Calculated properties

With MACE-MPA-0 (machine-learned potential), we obtain for In2GaP3 [P3m1] (remark: without LO-TO splitting) a maximum zone-center phonon frequency (no LO-TO splitting) of 344 cm⁻¹.